DFT results

Compound; Case; Method; Remark; Nuclear quadrupole coupling constant C_Q of ¹⁷O [MHz]
reduced-density amorphous InGaZnO4 (ρ = 5.24 g cm⁻³); "O atom (bonded to 2 Ga and 1 Zn; 3.79 Å from the defect) at an O vacancy holding two H (charge 0; as two H on metals; the missing O was bonded to 2 Ga and 1 Zn; nearest metals Ga at 1.7 Å, Ga at 1.9 Å, Zn at 3.4 Å, In at 3.9 Å and Ga at 4.1 Å)"; HSE06 on r²SCAN geometries; "such values missed their lab check; a learned potential made the glass"; 5.47